Relaxed structures from a DFT study of Be on Al's site next to interstitial H in AlN (P63mc)

They can include metastable forms, forms that only their symmetry keeps from distorting, and reference structures, such as a clean host or a free molecule. Many lattices were held, and may come from another functional. Learned potentials proposed many of the starting structures, and made any amorphous part.

A supercell with the defect (35 Al, 1 Be, 1 H and 36 N atoms), relaxed in r2SCAN:
73
Lattice="-7.7678 -2.6908 -4.9789 7.7678 2.6908 -4.9789 4.6607 -8.0725 4.9789" pbc="T T T"
N -1.562 -0.902 -8.058
N 1.54 -0.893 -8.06
Al -0.005 -1.796 -7.467
Al -3.107 -1.746 -7.412
Be 4.661 -0.898 -5.653
N 1.57 -4.474 -5.569
N 4.66 -4.49 -5.568
N 0.021 -1.789 -5.567
N 3.171 -1.759 -5.604
N 4.66 0.823 -5.605
N -1.538 -4.492 -5.529
N -3.104 -1.779 -5.527
Al 1.559 -6.277 -4.983
Al 4.655 -6.283 -4.982
Al -3.105 -3.587 -4.961
Al 0.021 -3.581 -4.973
Al 3.133 -3.546 -4.991
Al -1.533 -0.887 -4.974
Al 1.608 -0.897 -4.992
Al 6.187 1.75 -4.992
H 4.661 -0.892 -3.854
N -4.662 -6.291 -3.083
N -1.554 -6.291 -3.084
N 1.553 -6.278 -3.081
N 4.66 -6.276 -3.081
N 7.757 -6.272 -3.083
N -3.107 -3.588 -3.057
N 0.011 -3.583 -3.082
N 3.108 -3.579 -3.08
N 6.214 -3.578 -3.079
N -1.543 -0.89 -3.083
N 1.565 -0.901 -3.081
N 7.761 -0.901 -3.08
N 4.662 -0.896 -2.842
Al -3.107 -7.181 -2.485
Al -0.001 -7.176 -2.492
Al 3.108 -7.174 -2.497
Al 6.21 -7.174 -2.486
Al -4.684 -4.498 -2.513
Al -1.532 -4.498 -2.514
Al 1.555 -4.487 -2.491
Al 4.66 -4.482 -2.494
Al 7.766 -4.486 -2.49
Al -3.108 -1.768 -2.515
Al 0.002 -1.791 -2.491
Al 9.322 -1.796 -2.491
Al 3.067 -1.818 -2.434
Al 6.257 -1.818 -2.435
N -1.554 -9.867 -0.593
N -0.016 -7.16 -0.591
N 3.105 -7.171 -0.595
N 6.215 -7.174 -0.589
N 1.532 -4.482 -0.59
N 4.657 -4.485 -0.593
N 7.777 -4.502 -0.589
N 10.87 -4.505 -0.585
N -1.618 -4.449 -0.625
N -0.003 -1.794 -0.594
N 3.098 -1.798 -0.55
Al -0.014 -8.953 0.005
Al 1.546 -6.276 -0.003
Al 4.663 -6.28 -0.002
Al 7.796 -6.321 -0.012
Al -1.58 -6.235 -0.013
Al -0.052 -3.589 -0.014
Al 3.095 -3.601 0.005
Al 6.221 -3.609 0.005
Al 1.537 -0.894 0.007
N 1.553 -6.281 1.9
N 4.663 -6.281 1.9
N 7.777 -6.284 1.9
Al 3.109 -7.175 2.495
Al 6.218 -7.178 2.486

A supercell with the defect (35 Al, 1 Be, 1 H and 36 N atoms), relaxed in HSE06:
73
Lattice="-7.7678 -2.6908 -4.9789 7.7678 2.6908 -4.9789 4.6607 -8.0725 4.9789" pbc="T T T"
N -1.562 -0.903 -8.058
N 1.54 -0.893 -8.059
Al -0.005 -1.796 -7.467
Al -3.107 -1.747 -7.411
Be 4.661 -0.897 -5.661
N 1.57 -4.474 -5.569
N 4.659 -4.489 -5.567
N 0.022 -1.789 -5.566
N 3.173 -1.758 -5.604
N 4.66 0.821 -5.604
N -1.538 -4.492 -5.527
N -3.104 -1.779 -5.526
Al 1.559 -6.277 -4.983
Al 4.654 -6.283 -4.982
Al -3.105 -3.587 -4.961
Al 0.021 -3.581 -4.973
Al 3.134 -3.545 -4.992
Al -1.533 -0.886 -4.974
Al 1.609 -0.896 -4.992
Al 6.186 1.749 -4.992
H 4.662 -0.894 -3.855
N -4.662 -6.291 -3.083
N -1.553 -6.292 -3.083
N 1.553 -6.278 -3.081
N 4.66 -6.277 -3.081
N 7.757 -6.272 -3.083
N -3.107 -3.588 -3.054
N 0.011 -3.583 -3.081
N 3.108 -3.578 -3.079
N 6.214 -3.577 -3.079
N -1.543 -0.889 -3.083
N 1.565 -0.901 -3.081
N 7.76 -0.901 -3.08
N 4.662 -0.896 -2.843
Al -3.107 -7.181 -2.485
Al -0.001 -7.177 -2.492
Al 3.108 -7.174 -2.498
Al 6.21 -7.174 -2.486
Al -4.684 -4.498 -2.514
Al -1.531 -4.499 -2.514
Al 1.556 -4.487 -2.491
Al 4.66 -4.482 -2.494
Al 7.766 -4.486 -2.49
Al -3.107 -1.768 -2.515
Al 0.002 -1.791 -2.491
Al 9.322 -1.796 -2.491
Al 3.068 -1.817 -2.433
Al 6.256 -1.817 -2.433
N -1.554 -9.867 -0.593
N -0.016 -7.159 -0.59
N 3.105 -7.171 -0.595
N 6.215 -7.174 -0.588
N 1.532 -4.482 -0.589
N 4.656 -4.485 -0.593
N 7.777 -4.502 -0.589
N 10.869 -4.505 -0.585
N -1.62 -4.448 -0.625
N -0.003 -1.794 -0.593
N 3.098 -1.798 -0.549
Al -0.015 -8.952 0.005
Al 1.546 -6.276 -0.003
Al 4.663 -6.28 -0.002
Al 7.796 -6.322 -0.013
Al -1.581 -6.234 -0.013
Al -0.053 -3.588 -0.015
Al 3.094 -3.601 0.005
Al 6.221 -3.609 0.005
Al 1.537 -0.894 0.007
N 1.553 -6.281 1.9
N 4.663 -6.281 1.9
N 7.778 -6.284 1.9
Al 3.109 -7.175 2.495
Al 6.218 -7.178 2.485

A supercell with the defect (35 Al, 1 Be, 1 H and 36 N atoms), relaxed in PBEsol:
73
Lattice="-7.7678 -2.6908 -4.9789 7.7678 2.6908 -4.9789 4.6607 -8.0725 4.9789" pbc="T T T"
N -1.562 -0.902 -8.058
N 1.54 -0.893 -8.058
Al -0.005 -1.796 -7.467
Be 4.661 -0.897 -5.671
N 1.572 -4.474 -5.568
N 4.66 -4.49 -5.566
N 0.023 -1.788 -5.566
N 3.177 -1.756 -5.599
N 4.66 0.816 -5.599
N -1.539 -4.491 -5.527
N -3.104 -1.78 -5.525
Al 1.559 -6.277 -4.983
Al 4.655 -6.284 -4.982
Al -3.105 -3.587 -4.959
Al 0.021 -3.581 -4.973
Al 3.134 -3.544 -4.991
Al -1.532 -0.887 -4.974
Al 1.609 -0.897 -4.992
Al 6.186 1.749 -4.991
H 4.663 -0.893 -3.881
N -4.662 -6.291 -3.082
N -1.554 -6.292 -3.082
N 1.552 -6.278 -3.08
N 4.66 -6.277 -3.081
N 7.756 -6.272 -3.082
N 0.011 -3.583 -3.08
N 3.108 -3.579 -3.079
N 6.214 -3.579 -3.079
N -1.543 -0.889 -3.082
N 1.564 -0.901 -3.081
N 7.761 -0.901 -3.08
N -3.107 -3.588 -3.048
N 4.662 -0.896 -2.852
Al -3.108 -7.181 -2.484
Al -0.001 -7.177 -2.492
Al 3.107 -7.174 -2.498
Al 6.21 -7.174 -2.484
Al -4.686 -4.499 -2.512
Al -1.53 -4.5 -2.513
Al 1.556 -4.487 -2.49
Al 4.66 -4.483 -2.495
Al 7.766 -4.485 -2.49
Al -3.108 -1.766 -2.513
Al 0.003 -1.791 -2.491
Al 9.322 -1.796 -2.491
Al 3.069 -1.817 -2.437
Al 6.254 -1.816 -2.437
Al 4.66 0.943 -2.435
N -1.554 -9.867 -0.593
N -0.017 -7.158 -0.589
N 3.104 -7.171 -0.595
N 6.214 -7.174 -0.587
N 1.531 -4.481 -0.588
N 4.656 -4.485 -0.593
N 7.778 -4.503 -0.588
N 10.869 -4.506 -0.583
N -1.624 -4.446 -0.62
N -0.002 -1.794 -0.592
N 3.099 -1.797 -0.549
Al -0.015 -8.952 0.004
Al 1.546 -6.276 -0.003
Al 4.662 -6.28 -0.002
Al 7.797 -6.322 -0.012
Al -1.581 -6.234 -0.013
Al -0.053 -3.589 -0.014
Al 3.094 -3.601 0.004
Al 6.221 -3.609 0.004
Al 1.538 -0.894 0.006
N 1.553 -6.281 1.901
N 4.662 -6.281 1.901
N 7.777 -6.283 1.9
Al 3.109 -7.174 2.496
Al 6.217 -7.178 2.485

A supercell with the defect (35 Al, 1 Be, 1 H and 36 N atoms), relaxed in RPBE:
73
Lattice="-7.7678 -2.6908 -4.9789 7.7678 2.6908 -4.9789 4.6607 -8.0725 4.9789" pbc="T T T"
N -1.561 -0.902 -8.058
N 1.541 -0.893 -8.058
Al -0.005 -1.796 -7.467
Be 4.661 -0.897 -5.661
N 1.571 -4.474 -5.568
N 4.659 -4.491 -5.566
N 0.023 -1.789 -5.566
N 3.178 -1.755 -5.596
N 4.66 0.815 -5.596
N -1.54 -4.491 -5.529
N -3.104 -1.78 -5.527
Al 1.559 -6.277 -4.983
Al 4.654 -6.284 -4.982
Al -3.105 -3.587 -4.959
Al 0.021 -3.581 -4.973
Al 3.134 -3.544 -4.992
Al -1.532 -0.887 -4.975
Al 1.609 -0.897 -4.992
Al 6.186 1.749 -4.992
H 4.663 -0.894 -3.877
N -4.662 -6.29 -3.082
N -1.554 -6.291 -3.082
N 1.552 -6.278 -3.081
N 4.66 -6.277 -3.081
N 7.757 -6.273 -3.081
N -3.107 -3.588 -3.052
N 0.011 -3.583 -3.08
N 3.108 -3.58 -3.08
N 6.214 -3.579 -3.08
N -1.543 -0.89 -3.082
N 1.564 -0.901 -3.082
N 7.761 -0.9 -3.081
N 4.662 -0.896 -2.857
Al -3.108 -7.181 -2.485
Al -0.001 -7.177 -2.492
Al 3.108 -7.174 -2.498
Al 6.21 -7.174 -2.485
Al -4.684 -4.499 -2.51
Al -1.531 -4.499 -2.51
Al 1.556 -4.487 -2.491
Al 4.66 -4.483 -2.495
Al 7.766 -4.485 -2.49
Al -3.107 -1.767 -2.511
Al 0.003 -1.791 -2.491
Al 9.322 -1.796 -2.491
Al 3.068 -1.817 -2.438
Al 6.255 -1.817 -2.438
Al 4.661 0.943 -2.436
N -1.554 -9.867 -0.593
N -0.017 -7.158 -0.589
N 3.104 -7.171 -0.595
N 6.214 -7.173 -0.587
N 1.531 -4.481 -0.588
N 4.656 -4.484 -0.593
N 7.778 -4.503 -0.588
N 10.869 -4.506 -0.583
N -1.625 -4.445 -0.617
N -0.002 -1.794 -0.592
N 3.1 -1.797 -0.55
Al -0.014 -8.952 0.004
Al 1.546 -6.276 -0.003
Al 4.662 -6.28 -0.002
Al 7.797 -6.322 -0.013
Al -1.581 -6.234 -0.013
Al -0.053 -3.589 -0.014
Al 3.095 -3.6 0.004
Al 6.221 -3.609 0.004
Al 1.539 -0.894 0.006
N 1.553 -6.281 1.901
N 4.662 -6.281 1.901
N 7.776 -6.283 1.899
Al 3.108 -7.175 2.495
Al 6.217 -7.178 2.485
